Formula & Symmetry & Method & Calculated band gap [eV] \\
\hline
CuGaI$_4$ & I$\bar{4}$ & hybrid DFT (HSE06) & 2.8 \\